Simulation summary

When AgAuCuNbTe4 (P222, No. 16) is calculated with DFT (PBEsol), the E_f is -0.23 eV per atom.
When Ti8CO (Fm-3m, No. 225) is calculated with hybrid DFT (HSE06), the E_f is -0.76 eV per atom.
When VSnO4 (I41md, No. 109) is calculated with GAM, the E_f is -1.66 eV per atom.
We ran DFT (PBEsol) on ordered PbSe0.75S0.25 (Cm, No. 8) and found that its E_f is -0.33 eV per atom.
We ran SCAN on CuGa2AsTe2 (I-4m2, No. 119) (remark: doubtful: it includes the strain energy of another functional's geometry) and found that its E_f is -0.31 eV per atom.
We ran PET-OMat-S (machine-learned potential) on NaBeN (Cmce, No. 64) and found that its E_f is -0.65 eV per atom.
We ran r2SCAN+D4 on Al2Se2S (Cm, No. 8) (remark: doubtful: it includes the strain energy of another functional's geometry) and found that its E_f is -1.08 eV per atom.
When TlCdRhCl6 (P312, No. 149) is calculated with DFT (LDA) (remark: doubtful: it includes the strain energy of another functional's geometry), the E_f is -0.99 eV per atom.